RuNiAgAl2 (space group I4mm), Ir substituting for Ru, 1 in 5 by PET-OMAD-S (machine-learned potential) -> substitution energy -0.79 eV
Hf₃ZnN (space group Cmcm), C dopant on a N site, 1-in-6 replacement by SevenNet-l3i5 (machine-learned potential) -> substitution energy 1.59 eV
monoclinic hafnium oxide, Si dopant on a Hf site, 1-in-8 replacement by SevenNet-0 (machine-learned potential) -> substitution energy 4.32 eV
β-Si3N4 (space group P63/m), In substituting for Si, 1 in 12 by MACE-MPA-0 (machine-learned potential) -> substitution energy 5.48 eV
ordered LiCl₀.₇₅Br₀.₂₅ (space group Cmmm), Te dopant on a Cl site (site 2 of 2), 1-in-12 replacement by PET-OMat-S+D3(BJ) (machine-learned potential) -> substitution energy 4.20 eV
ordered In₀.₅AlGa₀.₅O₃ (space group R3), Sn dopant on an In site, 1-in-4 replacement by PBEsol (remark: doubtful: it includes the strain energy of another functional's geometry) -> substitution energy 1.55 eV
ordered Mg₀.₅Zn₀.₅Sn₀.₅Ge₀.₅O₃ (space group R3), In dopant on a Mg site, 1-in-4 replacement by r²SCAN+rVV10 (remark: doubtful: it includes the strain energy of another functional's geometry) -> substitution energy 4.56 eV
Cd5S3SeTe (space group R3m), I substituting for Te, 1 in 4 by PW91 (remark: doubtful: it includes the strain energy of another functional's geometry) -> substitution energy -0.05 eV
MnBi₂Te₄ (space group R3̄m), Cu dopant on a Mn site, 1-in-4 replacement by vdW-DF (remark: doubtful: it includes the strain energy of another functional's geometry) -> substitution energy 1.07 eV
SnBiSbTe4 (space group R3m), Zn substituting for Bi, 1 in 4 by LDA (remark: doubtful: it includes the strain energy of another functional's geometry) -> substitution energy 0.69 eV
Ga2AlPAs2 (space group I-4m2), Hg substituting for Al, 1 in 5 by PBEsol -> substitution energy 1.94 eV
YPtBi (yttrium platinum bismuthide) (space group F4̄3m), Sb dopant on a Bi site, 1-in-8 replacement by r²SCAN -> substitution energy -0.58 eV
MgHfSi₂O₇ (space group C2), Al dopant on a Si site, 1-in-6 replacement by MACE-MPA-0 (machine-learned potential) -> substitution energy 0.93 eV
GeSi₁₁ (space group P3m1), As dopant on a Si site (site 3 of 11), 1-in-33 replacement by PBE (remark: doubtful: it includes the strain energy of another functional's geometry) -> substitution energy 0.53 eV
MoCr2Si6 (space group C222), Ta substituting for Mo, 1 in 4 by PET-OMat-S (machine-learned potential) -> substitution energy 0.30 eV
ordered WS₀.₅Se₁.₅ (space group P3m1), Te dopant on a S site, 1-in-4 replacement by PBE (remark: doubtful: it includes the strain energy of another functional's geometry) -> substitution energy 1.32 eV
BP (boron phosphide) (space group I4̄m2), Si dopant on a P site, biaxial ε_∥ = +1.6% on (001), doping level 1/16 by SevenNet-l3i5+D3(BJ) (machine-learned potential) -> substitution energy 0.95 eV
lonsdaleite germanium, substitutional Al, 1-in-36 replacement by SevenNet-l3i5+D3(BJ) (machine-learned potential) -> substitution energy 0.25 eV
TaSnSe₄ (space group P3̄m1), Zr dopant on a Ta site, 1-in-4 replacement by PET-OMAD-S (machine-learned potential) (remark: doubtful: it includes the strain energy of another functional's geometry) -> substitution energy -1.86 eV
Sn2HfGeN4 (space group Cm), V substituting for Ge, 1 in 4 by PBE -> substitution energy -1.35 eV
Ti₃AlC (space group Pm3̄m), Hf dopant on a Ti site, 1-in-24 replacement by PBE (remark: doubtful: it includes the strain energy of another functional's geometry) -> substitution energy 0.40 eV
Zr2O2TeS (space group P21), N substituting for S, 1 in 4 by PBE -> substitution energy 1.96 eV
InGa3Se3S (space group P3m1), Al substituting for In, 1 in 4 by LDA (remark: doubtful: it includes the strain energy of another functional's geometry) -> substitution energy -0.73 eV
NaMgAs (space group P4/nmm), Ge dopant on an As site, 1-in-8 replacement by PBE -> substitution energy 1.83 eV